With PET-OMAD-S (machine-learned potential), we obtain for In₂N₅Sc₂Y (R3m) a mean atomic volume of 12.3 Å3/atom.